YInN$_2$(001) surface (No. 141), film 9.4 angstroms in thickness by LDA (remark: doubtful: it includes the strain energy of another functional's geometry) => surface energy 1.3 J/m2
CaF2-type AuIn$_2$(110) surface, film 11.8 angstroms in thickness by WC (remark: doubtful: it includes the strain energy of another functional's geometry) => surface energy 0.7 J/m2
InAlAsBi(11$\bar{2}$0) surface (No. 160), film 20.1 angstroms in thickness by r²SCAN+D3(BJ) => surface energy 0.6 J/m2
MgSnSSe(11$\bar{2}$0) surface (No. 160), film 3.9 angstroms in thickness by MACE-MPA-0 (machine-learned potential) => surface energy 0.2 J/m2